Simulation summary

| Formula | System | Functional | Remark | Result |
|---|---|---|---|---|
| substitutional nitrogen impurity (N_O) in amorphous In-Ga-Zn-O of composition In:Ga:Zn = 5:1:3 | at an O site with original Zn–O bonds of 1.90 and 2.10 Å and In–O bonds of 2.11 and 2.15 Å | DFT-r2SCAN | a learned potential made the glass; not checked against measurements, and a related check on crystals missed; a single hole may be bound too weakly; one site in one model | U_eff 0.14 eV |
| gaseous ReI2 | name: rhenium diiodide | ωB97M-V//ωB97X-D3(BJ) | - | I 5p AO contribution to the ionized MO (vertical ionization) 69 %; Re 5d AO contribution to the ionized MO (vertical ionization) 30 %; hole-orbital RMS radius (vertical ionisation) 2.6 angstrom |
| gas-phase reaction MoCl5(NCMe) → MoCl5 + MeCN | NCMe: acetonitrile | ωB97M(2)//PBE0-D3(BJ) | this method missed its lab check | bond dissociation energy at 298 K (as an enthalpy) 65.2 kJ/mol |
| wurtzite GaN | F at an interstitial site adjacent to H at an interstitial site, charge +1, spin 1/2, about C1 symmetry, nucleus: N with 1 H at 1.02 Å and 2 Ga at 1.89 to 1.90 Å, with the most spin | DFT-HSE06 | a lower, rearranged state exists | smallest-magnitude principal value of the ¹⁴N hyperfine tensor -4.34 MHz; intermediate-magnitude principal value of the ¹⁴N hyperfine tensor -4.97 MHz; ¹⁴N HFC tensor principal value of greatest magnitude 118 MHz; core-polarization contribution to the ¹⁴N isotropic hyperfine coupling constant -41.4 MHz |